First-principles data

Q: What does HSE give for RbAuO2 in Pmmm?
A: The theoretical band gap is 2.88 eV.

Task: estimate the HSE result for LiMg2Be8AlN8 in P312, #149.
Answer: theoretical band gap 5.51 eV

Task: estimate the GGA-PBEsol result for Sc3CoC4 in Immm.
Answer: theoretical band gap 0.00 eV
Measurements on it find a band gap of 0 eV (a metal, no gap).

Q: What does HSE give for Ag2CdSnTe4 in I-4, #82?
A: The theoretical band gap is 0.75 eV.

Q: What does GW (G₀W₀@r2SCAN) give for Cs4GaAlBi4 in P21/m (start: r²SCAN)?
A: The theoretical band gap is 1.62 eV.

Q: What does GW (G₀W₀@HSE06) give for Rb2CdGe in Cmcm, #63 (start: HSE06)?
A: The theoretical band gap is 0.81 eV.

Q: What does r2SCAN+rVV10 give for TeSe2 in R-3m?
A: The theoretical band gap is 0.22 eV.

Q: What does HSE give for BaSi2PN5 in P212121?
A: The theoretical band gap is 5.11 eV.

Task: estimate the HSE result for CaAlGeCl7 in P3, #143.
Answer: theoretical band gap 5.73 eV

Task: estimate the HSE result for Mg8TiSn7N16 in P1, #1.
Answer: theoretical band gap 2.67 eV

Task: estimate the r2SCAN+rVV10 result for Ag2TaNbO6 in R3, #146.
Answer: theoretical band gap 2.20 eV

Task: estimate the HSEsol result for LaAc3Si3 in R3c.
Answer: theoretical band gap 0.00 eV

Task: estimate the HSE result for InGeAsS in P3m1, #156.
Answer: theoretical band gap 1.14 eV

Task: estimate the r²SCAN result for LiVS2 in P31m, #157.
Answer: theoretical band gap 0.26 eV

Task: estimate the HSE result for PoO2 in Pa-3.
Answer: theoretical band gap 2.83 eV

Q: What does HSE give for MoBO3 in C2/c, #15?
A: The theoretical band gap is 2.69 eV.

Task: estimate the HSE result for Ca2AgBi in Fm-3m, #225 (remark: without spin-orbit coupling).
Answer: theoretical band gap 0.00 eV

Task: estimate the HSE result for LiMg4Ru2H13 in P63/mmc, #194.
Answer: theoretical band gap 4.53 eV

Task: estimate the G0W0 with spin-orbit coupling result for Na2Pb3Cl8 in C2/m, #12.
Answer: theoretical band gap 5.07 eV

Q: What does r2SCAN+rVV10 give for La5Sn3O in P63/mcm, #193?
A: The theoretical band gap is 0.00 eV.

Task: estimate the GGA-PBEsol result for Rh2B in Fm-3m, #225.
Answer: theoretical band gap 0.00 eV

Q: What does HSE give for Cu3VSeS3 in Cmc21, #36?
A: The theoretical band gap is 1.90 eV.

Q: What does HSE give for CsSbTe4 in P21/c, #14?
A: The theoretical band gap is 1.35 eV.

Q: What does HSE give for MgS in P42/mnm, #136?
A: The theoretical band gap is 4.51 eV.